According to ωB97M-V//ωB97X-D3(BJ), the reaction NbO(OH)2(g) + e⁻ → Nb(OH)2⁺(g) + O⁻(g) + e⁻ (remark: not checked against measurements; unsure, as CCSD(T) disagrees) has a 0 K thermochemical limit for the reaction of 12.64 eV.
At the r2SCAN+rVV10//rev-vdW-DF2 level, decomposition of adsorbed CH$_3$C(C)O to adsorbed CH$_3$CO and adsorbed atomic carbon on the Co(0001) surface (remark: not checked against measurements) shows an energy of reaction with all species adsorbed separately of 0.58 eV.
According to rev-vdW-DF2, surface decomposition of SiClI$_3$* to SiClI$_2$* + I* on the Si termination of Mo$_3$Si(110) (remark: not checked against measurements) has an energy of reaction with all species adsorbed separately of -0.56 eV.
According to HSE, an interstitial O$_2$ in amorphous InGaZnO_x (In:Ga:Zn = 1:1:2) (at a site beside a void where it rests at charge 0 as a triplet O2 molecule, with O bonded to no metal, and O bonded to no metal) (remark: a learned potential made the glass; not checked against measurements, and a related check on crystals missed; one site in one model) has an effective U of the defect of 0.81 eV.